When a missing oxygen atom near the interface of o-HfO₂(100) on a-SiO₂ (z = 4.4 Å into a-SiO₂ (z = 0 at interface 1), bonding neighbors: 2 Si) is calculated with HISS (remark: one site in one model; a metastable level in HSE06; not converged with the cell's size; the same calculation in HSE06 missed its lab check), the CTL (+2/+1) relative to the o-HfO₂ VBM is 4.93 eV.